Computed values

r²SCAN+U predicts that GeVO4 (space group I41md) has a theoretical density of 5.43 g/cm³ and a ΔE vs. competing phases of -9 meV/atom.

r2SCAN meta-GGA gives trigonal MgNi$_{11}$ (space group P$\bar{3}$m1) a theoretical density of 8.52 g/cm³, a ΔE vs. competing phases of 37 meV/atom, a cohesive energy (E$_{coh}$) of 4.41 eV/atom and a DOS(E$_{F}$) of 0.94 per eV per atom.

r²SCAN+U predicts that tetragonal RbCuCrF$_{6}$ (space group I$\bar{4}$m2) has a theoretical density of 4.10 g/cm³.

r2SCAN meta-GGA predicts that CeRh3Si2 (space group Imma) has a theoretical density of 8.64 g/cm³, a ΔE vs. competing phases of -41 meV/atom, a cohesive energy (E$_{coh}$) of 6.04 eV/atom and a DOS(E$_{F}$) of 0.37 per eV per atom.

Experimentally, Y2Se3 (Fddd) has a density of 5.13 g/cm³. r²SCAN+rVV10 gives trigonal diyttrium triselenide (space group P$\bar{3}$m1) a theoretical density of 4.83 g/cm³ and a cohesive energy (E$_{coh}$) of 5.47 eV/atom.

r2SCAN meta-GGA gives Na2CdF4 (space group P21/c) a theoretical density of 3.88 g/cm³, a ΔE vs. competing phases of 41 meV/atom and a cohesive energy (E$_{coh}$) of 3.68 eV/atom.

r2SCAN meta-GGA predicts that Li4InSbO6 (space group C2) has a theoretical density of 4.98 g/cm³, a ΔE vs. competing phases of -5 meV/atom and a cohesive energy (E$_{coh}$) of 4.36 eV/atom.

r2SCAN meta-GGA predicts that trigonal EuGeTaO$_{6}$ (space group P312) has a theoretical density of 7.37 g/cm³, a ΔE vs. competing phases of 64 meV/atom and a cohesive energy (E$_{coh}$) of 6.16 eV/atom.

r2SCAN meta-GGA predicts that orthorhombic Li$_{3}$TaS$_{4}$ (space group Pmn2$_{1}$) has a theoretical density of 3.05 g/cm³ and a cohesive energy (E$_{coh}$) of 4.42 eV/atom.

r²SCAN+rVV10 gives monoclinic KSmZrO$_{4}$ (space group Pc) a theoretical density of 4.49 g/cm³ and a ΔE vs. competing phases of 108 meV/atom.

r2SCAN meta-GGA predicts that hexagonal Ca$_{6}$FeN$_{5}$ (space group P6$_{3}$/mcm) has a theoretical density of 2.99 g/cm³, a ΔE vs. competing phases of -12 meV/atom and a cohesive energy (E$_{coh}$) of 4.38 eV/atom.

r2SCAN meta-GGA predicts that trigonal RaSn$_{2}$ (space group P$\bar{3}$m1) has a theoretical density of 6.19 g/cm³, a ΔE vs. competing phases of 104 meV/atom and a cohesive energy (E$_{coh}$) of 3.17 eV/atom.

r2SCAN meta-GGA gives rhombohedral Ni$_{3}$Ga$_{2}$Se$_{2}$ (space group R$\bar{3}$m) a theoretical density of 7.36 g/cm³, a ΔE vs. competing phases of 198 meV/atom, a cohesive energy (E$_{coh}$) of 3.80 eV/atom and a DOS(E$_{F}$) of 0.40 per eV per atom.

DFT (PBE) predicts that orthorhombic AgLaO$_{3}$ (space group Pbcm) has a theoretical density of 6.38 g/cm³, a ΔE vs. competing phases of -22 meV/atom and a cohesive energy (E$_{coh}$) of 5.04 eV/atom.

In experiments on FeO (Fm-3m), the cohesive energy is 932 kJ/mol (heats of formation). In experiments on FeO (wüstite, Fm-3m), the density is 5.7 g/cm³. r2SCAN meta-GGA gives tetragonal iron monoxide (space group P4$_{2}$/mmc) a theoretical density of 5.20 g/cm³, a ΔE vs. competing phases of 176 meV/atom, a cohesive energy (E$_{coh}$) of 5.01 eV/atom and a DOS(E$_{F}$) of 0.34 per eV per atom.

r2SCAN meta-GGA gives triclinic NaAgZr$_{2}$F$_{11}$ (space group P$\bar{1}$) a theoretical density of 3.87 g/cm³, a ΔE vs. competing phases of 26 meV/atom and a cohesive energy (E$_{coh}$) of 5.03 eV/atom.

r²SCAN+U predicts that orthorhombic CoFeF$_{6}$ (space group Imma) has a theoretical density of 2.82 g/cm³ and a ΔE vs. competing phases of 33 meV/atom.

r2SCAN meta-GGA gives hexagonal Sr$_{3}$BiCrO$_{3}$ (space group P6$_{3}$/m) a theoretical density of 5.52 g/cm³ and a cohesive energy (E$_{coh}$) of 4.77 eV/atom.

r2SCAN meta-GGA predicts that hexagonal LaPd$_{2}$Al$_{3}$ (space group P6/mmm) has a theoretical density of 6.45 g/cm³ and a DOS(E$_{F}$) of 0.447 per eV per atom.

r²SCAN+rVV10 predicts that tetragonal KTaN$_{2}$ (space group P4$_{1}$2$_{1}$2) has a theoretical density of 5.61 g/cm³, a ΔE vs. competing phases of -230 meV/atom and a cohesive energy (E$_{coh}$) of 5.85 eV/atom.

r2SCAN meta-GGA predicts that cubic Li$_{2}$CdPb (space group F$\bar{4}$3m) has a theoretical density of 6.69 g/cm³, a cohesive energy (E$_{coh}$) of 2.06 eV/atom and a DOS(E$_{F}$) of 0.11 per eV per atom.

r²SCAN+rVV10 gives monoclinic K$_{3}$TlAc$_{4}$Se$_{8}$ (space group C2/m) a theoretical density of 5.70 g/cm³, a ΔE vs. competing phases of 8 meV/atom and a cohesive energy (E$_{coh}$) of 4.61 eV/atom.

DFT (PBE) predicts that perovskite terbium orthochromite has a theoretical density of 7.70 g/cm³ and a ΔE vs. competing phases of -38 meV/atom.

HSE06 hybrid DFT gives Sr3Fe2TeO9 (space group P-3c1) a theoretical density of 5.80 g/cm³.

r²SCAN+U predicts that rhombohedral La$_{2}$CoRuO$_{6}$ (space group R$\bar{3}$) has a theoretical density of 7.16 g/cm³ and a ΔE vs. competing phases of 11 meV/atom.

r2SCAN meta-GGA gives Li2CuO3 (space group C2/m) a theoretical density of 4.18 g/cm³, a ΔE vs. competing phases of 70 meV/atom, a cohesive energy (E$_{coh}$) of 3.90 eV/atom and a DOS(E$_{F}$) of 0.21 per eV per atom.

r2SCAN meta-GGA predicts that TiV2Ge2 (space group P4/mbm) has a theoretical density of 6.75 g/cm³, a ΔE vs. competing phases of 122 meV/atom, a cohesive energy (E$_{coh}$) of 4.78 eV/atom and a DOS(E$_{F}$) of 0.40 per eV per atom.

r2SCAN meta-GGA gives hexagonal Re$_{5}$Ni (space group P$\bar{6}$2m) a theoretical density of 19.54 g/cm³, a ΔE vs. competing phases of 54 meV/atom, a cohesive energy (E$_{coh}$) of 7.09 eV/atom and a DOS(E$_{F}$) of 0.77 per eV per atom.

r²SCAN+rVV10 predicts that monoclinic Cs$_{4}$CrAgAs$_{3}$ (space group Pm) has a theoretical density of 4.85 g/cm³, a ΔE vs. competing phases of 16 meV/atom and a cohesive energy (E$_{coh}$) of 2.64 eV/atom.

r2SCAN meta-GGA predicts that tetragonal ThPtAsN (space group P4/nmm) (ISPIN = 1) has a theoretical density of 11.57 g/cm³, a cohesive energy (E$_{coh}$) of 5.96 eV/atom and a DOS(E$_{F}$) of 0.284 per eV per atom.

r²SCAN+rVV10 predicts that orthorhombic FeSCl (space group Pca2$_{1}$) has a theoretical density of 2.96 g/cm³, a ΔE vs. competing phases of 131 meV/atom and a cohesive energy (E$_{coh}$) of 3.83 eV/atom.

r2SCAN meta-GGA predicts that monoclinic CsPb (space group C2/c) has a theoretical density of 5.51 g/cm³, a ΔE vs. competing phases of 10 meV/atom and a cohesive energy (E$_{coh}$) of 2.15 eV/atom.